DFT results

the reaction Ru(tmm)(CO)3* → Ru(CH2C(CH)CH2)(CO)3* + H* on Ru(0001) precovered with 3.8 NH per nm², 1.59 nm² cell, tmm: trimethylenemethane by harmonic transition-state theory on r2SCAN+rVV10//rev-vdW-DF2 (remark: the same calculation in rev-vdW-DF2 missed its lab check on clean surfaces' barriers; may be too fast, as any rise to the separated fragments isn't counted) → log₁₀ of the reaction probability per gas-surface collision at 300 °C, without blocking by the layer 0.0
fluorinated bixbyite In2O3(111), with 3.4 F per nm², top In atom (originally bonded to 3 O and 3 F) carrying 3 hfac (the surface has 3 F fewer), 1.78 nm² cell by r2SCAN+rVV10 (remark: a state may be metastable) → QTAIM charge of the In atom 2.21 e, total ligand charge from Bader analysis -2.36 e, displacement of the In atom toward the vacuum 1.93 Å, shortest surface bond of the In atom 2.08 Å, number of bonds still linking the In atom to the surface 3
bare (0001) surface of α-Al₂O₃, ordered monolayer of the thiol C10H5F17S (R-SH → RS* + H*, R = 1H,1H,2H,2H-perfluorodecyl, H* on a surface anion), 2.56 molecules per nm², 1 per cell by rev-vdW-DF2 (remark: this kind of calculation missed its lab check; such changes were mostly too negative) → work function shift relative to the uncoated surface, from the vacuum potential step in the absence of band bending 0.09 eV
hydroxylated bixbyite Y₂O₃(111) (3.1 bridging OH nm⁻²), reaction OH* + EtSH → SEt* + H2O (surface group's replacement), 1.94 nm² cell by rev-vdW-DF2//r2SCAN+rVV10 (remark: not checked against measurements) → pre-reaction adsorption energy, negative when bound -0.74 eV
the gas-phase dissociation BH(NEtMe)⁺ → B(NEtMe)⁺ + H by ωB97M-V//ωB97X-D3(BJ) (remark: not checked against measurements) → fragmentation energy at 0 K 4.89 eV
polar orthorhombic (Pca21) ZrO2 with Sc on 6.25% of the cation sites and compensating vacancies on 1.56% of the O sites, (111) film at -2% biaxial strain, one quasi-random Zr30Sc2O63 cell, single domain, axis 1 the long one and 3 along the polarization as counted from fluorite by r²SCAN (remark: not checked against measurements) → stiffness coefficient C44 82 GPa, stiffness coefficient C55 85 GPa, stiffness coefficient C66 119 GPa
gas-phase ion-pair formation e⁻ + GeEtCl → GeEt⁺ + Cl⁻ + e⁻ by B2GP-PLYP-D3(BJ)//ωB97X-D3(BJ) (remark: not checked against measurements) → Eth (thermochemical, 0 K) 7.45 eV
HfO₂(1̄11) (monoclinic, hydroxylated, terminal OH 2.3/nm², bridging OH 2.3/nm², H₂O 2.3/nm²), band of the O-H stretch of OH bonded to Hf (3 modes per cell), 1.3 nm² cell by GGA-PBEsol (remark: such values missed their lab check in r2SCAN+rVV10) → intensity-weighted centroid of the harmonic frequencies 3692 1/cm
α-Si3N4 (space group P31c), interstitial Pt by HSE (remark: a lower state may be missing; a further charge may be stable; this method missed its lab check) → highest stable defect charge state 2 e
gas-phase ion-pair formation e⁻ + Zn(OH)(hfac) → Zn(hfac)⁺ + OH⁻ + e⁻, hfac: hexafluoroacetylacetonato by B2GP-PLYP-D3(BJ)//ωB97X-D3(BJ) (remark: not checked against measurements) → Eth (thermochemical, 0 K) 10.21 eV
clean TiN(100), reaction Ru(chd)(CO)3 → Ru(chd)(CO)2* + CO* (Ru(chd)(CO)3 = tricarbonyl(1,3-cyclohexadiene)ruthenium) at a full inhibitor layer of acetylacetone (enol) (bound by Hacac → C5H7O2* + ½ H2; 3.4 per nm²), 1.78 nm² cell by r2SCAN+rVV10 (remark: not checked against measurements; from a constrained structure, not a true saddle) → saddle-point energy relative to the isolated reactants 2.64 eV, change in transition-state energy on inhibition, inhibited minus uninhibited, most favourable site on each surface 3.57 eV
low-density a-InGaZnO₄ model with ρ = 5.24 g·cm⁻³, O atom (bonded to 2 Ga and 1 Zn; 3.84 Å from the defect) at an O vacancy holding one H (charge -1; as H on metal; the missing O was bonded to 2 Ga and 1 Zn; nearest metals Ga at 1.7 Å, Ga at 1.8 Å, Zn at 3.1 Å, Zn at 3.3 Å and In at 3.4 Å) by r²SCAN (remark: not checked against measurements; a learned potential made the glass; metals trap two of the electrons, and in HSE06 such forms are almost never as stable as charge +1; without the cell's charged background, about 0.2 eV higher per unit of positive charge; with the core hole its sign may differ) → ΔEB(O 1s, initial state) with respect to the pristine-film O average 0.15 eV, change in the atom's initial-state O 1s binding energy on introducing the defect -0.01 eV
H-terminated Si(111) with one H per top-layer Si atom, etch step (*Si)SiF3 + HCl(g) → *SiH + SiClF3(g) (HCl breaking the last Si-Si back bond; once the site has reacted with 2 HF), 1.15 nm² cell by ωB97M-V//r2SCAN+rVV10 with a CCSD(T) cluster correction (remark: not checked against measurements; other bonds change too; the product probably lies well above its usual form) → reaction energy at infinite separation of both reactants and products -0.39 eV
tetragonal AlTi (space group P4/mmm), freestanding 0.45-nm-diameter nanowire oriented along the [001] direction, indices of the four-atom cell, 4 atoms per repeat, as Al2Ti2 by PBEsol on rescaled r2SCAN geometries (remark: this method missed its lab check on elements' work functions) → electron work function 3.43 eV
gas-phase reaction Al(iPr)3 → AlH(iPr)2 + propene by transition-state theory on PBE0-D3(BJ) (remark: not checked against measurements; the saddle lies below the separated products) → decadic logarithm of k∞ in s⁻¹ at a temperature of 200 °C 0.0, decadic logarithm of k∞ in s⁻¹ at a temperature of 300 °C 2.2, decadic logarithm of k∞ in s⁻¹ at a temperature of 400 °C 3.8
gaseous Ir(EtCp)(CO)⁺, cation of: carbonyl(ethylcyclopentadienyl)iridium by ωB97M-V//ωB97X-D3(BJ) → multiplicity of the most stable spin state 2
the reaction Si3H8* → SiH3SiH2SiH2* + H* on Co/Si-terminated CoSi(100) by optB88-vdW//rev-vdW-DF2 (remark: the same calculation in rev-vdW-DF2 missed its lab check; an adsorbate has partly split; it probably has a faster way to split; no saddle was found on the path) → energy barrier of the proposed pathway from the adsorbed reactant 0.22 eV
the gas-phase dissociative ionization e⁻ + RuF(OH) → RuF⁺ + OH + 2 e⁻ by CCSD(T)//ωB97X-D3(BJ) (remark: not checked against measurements) → Eth (thermochemical, 0 K) 12.40 eV
cerium-doped Hf₀.₅Zr₀.₅O₂, monoclinic P21/c polymorph, 6.25% cation-site doping, clamped to the polar phase's (111) plane at -1% biaxial strain, in its own lowest orientation, one quasi-random Hf15Zr15Ce2O64 cell by r2SCAN+rVV10 (remark: the monoclinic phase is strongly distorted) → O effective coordination number 3.2, mean bond distance of O to its bonded neighbours 2.131 Å
silicon-doped ZrO₂ in the polar Pca2_1 phase, Si on 6.25% of cation sites, (111) film at -1% biaxial strain, one quasi-random Zr30Si2O64 cell, single domain, axis 1 the long one and 3 along the polarization as counted from fluorite by GGA-PBEsol (remark: not checked against measurements) → e33 -1.89 C m⁻², e31 -1.42 C m⁻², e32 -1.94 C m⁻², e15 -0.18 C m⁻², e24 0.97 C m⁻²
trigonal Al₃Ni₂ (space group P3̄m1), (011̄1) surface, outer planes as cut: Al/Ni/Al/Al at depths of 0.0/0.5/0.9/1.9 Å, axes: 4.0 × 4.0 × 4.9 Å by RPBE//rev-vdW-DF2 (remark: not checked against measurements) → work function Φ 4.39 eV
gas-phase EI fragmentation CHF=CH + e⁻ → [C₂H₂]⁺ + F + 2e⁻, parent molecule: 2-fluorovinyl radical by PBE0-D3(BJ)//ωB97X-D3(BJ) (remark: not checked against measurements) → Eth (thermochemical, 0 K) 13.34 eV
cubic Cu (space group Fm3̄m), substitutional W on the Cu site at the (111) intrinsic stacking fault by r²SCAN (remark: not checked against measurements) → E_seg at the site nearest the fault plane, negative for binding 0.066 eV, E_seg at the most stable site near the fault, negative for binding -0.016 eV
gas-phase negative ion formation via e⁻ + FeBr₂(CO)₄ → FeBr(CO)₄⁻ + Br by ωB97M-V//ωB97X-D3(BJ) (remark: not checked against measurements; far from the other functionals; the double hybrid and the other functionals disagree) → Eth (thermochemical, 0 K) -0.11 eV
the fifth transition state in the aqueous cleavage of the V-O bond of VO(OH)2-OVO(OH)2 (a cluster model of V2O5) by H2O2 (keeping its O-O bond), 3 further explicit waters, etchant at 1 mol/L, a path on which the metal first binds the new group; at this point: V-O breaks by ωB97M-V/SMD//B3LYP-D4 → WBI of the V–O bond to the leaving group 0.06, IAO charge on the central V atom 1.44 e, IAO charge q(O) of the leaving atom -0.81 e
cubic BN (space group F4̄3m), point defect W_B, neutral, 1 unpaired electron, 1e20 defects/cm³ by r2SCAN + T-matrix and Boltzmann transport (remark: this method missed its lab check; leaves out scattering by the defect's spin or reorientation; the force constants are rough) → lattice thermal conductivity reduction at room temperature 69 %, Δ(1/κ) at room temperature 2.8 m K/kW
AlSb (space group F-43m), Si on Al's site, charge +1 by GGA-PBEsol → diagonal element of the isotropic on-site force-constant matrix of Si 9.4 eV/Å²
gas-phase dissociative electron attachment e⁻ + GaMe2 → GaMe + CH3⁻ by CCSD(T)//ωB97X-D3(BJ) (remark: not checked against measurements) → Eth (thermochemical, 0 K) 1.30 eV
gas-phase reaction SiH3(NCO) → SiH2 + HNCO by transition-state theory on CCSD(T)//PBE0-D3(BJ) (remark: not checked against measurements) → decadic logarithm of k∞ in s⁻¹ at a temperature of 200 °C -23.8, decadic logarithm of k∞ in s⁻¹ at a temperature of 300 °C -17.2, decadic logarithm of k∞ in s⁻¹ at a temperature of 400 °C -12.6
amorphous HfO2 on amorphous InGa3Zn2O8, C on O's site with added H (charge +3; 0.7 Å into the amorphous InGa3Zn2O8 from the interface; nearest its centre are C at 0.5 Å, H at 0.5 Å and O at 1.6 Å) in a stack by PBEsol on HSE06 geometries (remark: atoms' shifts narrowly missed their lab check; one small model of the interface; includes a wider rearrangement of the stack; atoms move off their sites; a lower structure may be missing) → defect-induced initial-state ΔEB(O 1s) for one atom at a distance of 1.6 Å from the defect center 1.51 eV, defect-induced initial-state ΔEB(O 1s) for one atom at a distance of 1.7 Å from the defect center 1.36 eV, defect-induced initial-state ΔEB(Ga 2p) for one atom at a distance of 2.2 Å from the defect center 0.42 eV, defect-induced initial-state ΔEB(Zn 2p) for one atom at a distance of 2.7 Å from the defect center 0.51 eV, defect-induced initial-state ΔEB(O 1s) for one atom at a distance of 2.7 Å from the defect center 0.22 eV, defect-induced initial-state ΔEB(Hf 4f) for one atom at a distance of 3.0 Å from the defect center 0.64 eV
monoclinic Al₃N₄Y (space group Cm), point defect Ni_Al, an ordered alloy, on the 2a site with 4 N neighbours at a mean 1.96 Å by DD-RSH-CAM (remark: a further charge may be stable; this method missed its lab check) → minimum stable charge state -1 e
hexagonal B₂Rh₃Y (space group P6/mmm), r2SCAN structure by HSE → ρλ along the a axis at constant λ 29.7 ×10⁻¹⁶ Ω m², ρλ along the c axis at constant λ 5.72 ×10⁻¹⁶ Ω m², ρ·λ (constant-MFP model, with ρ taken as 3/Tr σ) 12.4 ×10⁻¹⁶ Ω m²